DFT results

r²SCAN with HSE06 band edges gives the Fe(Ga) defect in GaAl3N4 (space group No. 31) a zero-phonon line for hole capture in charge state -1 of 3.57 eV, a relaxation energy E_rel (hole capture, initial charge -1) of 0.61 eV, an average phonon energy ⟨ħω⟩ for hole trapping at a defect of charge -1 of 85 meV, a lower bound on the Huang–Rhys factor S for hole capture in charge state -1 of 7.2, a classical barrier for nonradiative hole capture in charge state -1 of 3.57 eV and a PL peak position for radiative hole capture by the -1 charge state of 2.96 eV. HSE06 gives the V(Al) defect in theta-Al2O3 (atomic position 4i: 0.09, 0, 0.3) a zero-phonon energy for electron capture at a centre of charge -2 of 4.61 eV, a relaxation energy for electron capture in charge state -2 of 1.44 eV, an average phonon energy for electron capture in charge state -2 of 77 meV, a lower bound on the Huang–Rhys factor S for electron capture in charge state -2 of 18.6, a classical energy barrier to non-radiative electron capture by the defect in charge state -2 of 1.74 eV and a photoluminescence peak energy for radiative recombination of a conduction-band electron with the defect in charge state -2 of 3.17 eV. r²SCAN with HSE06 band edges predicts that the Se(As) defect in aktashite (Cu6Hg3As4S12) (site multiplicity 9, Wyckoff letter b, coordinates 0.17, 0.12, 0.99) (remark: further charges may be stable) has a zero-phonon line for hole capture in charge state -1 of 0.69 eV, a relaxation energy E_rel (hole capture, initial charge -1) of 0.20 eV, an average phonon energy ⟨ħω⟩ for hole trapping at a defect of charge -1 of 17 meV, a classical barrier for nonradiative hole capture in charge state -1 of 0.32 eV, a PL peak position for radiative hole capture by the -1 charge state of 0.50 eV and a FWHM at 300 K of the luminescence from hole capture by a centre of charge -1 of 0.24 eV. r²SCAN with HSE06 band edges predicts that the Al(i) defect in kyanite-type Al2GeO5 (space group No. 2) (remark: further charges may be stable) has a zero-phonon energy for electron capture at a centre of charge +3 of 3.36 eV and a relaxation energy for electron capture in charge state +3 of 2.57 eV.